DFT results

In5AlAs2P4 (P1) / r²SCAN / m_h* (harmonic average over directions): 0.217 m_0
C6Cl4O2 (P21/c), at 4.5 GPa / vdW-DF-C09 / m_h* (harmonic average over directions): 1.317 m_0